DFT results

We ran GGA-PBEsol on Co impurity at the fcc Rh Σ9 (114)[1-10] symmetric tilt GB (0.82 solute atoms per nm²) (remark: the same calculation in r2SCAN missed its lab check) and found that its solute segregation energy from its most stable site in bulk Rh to the most favourable segregation site (negative for exothermic segregation) is -0.18 eV.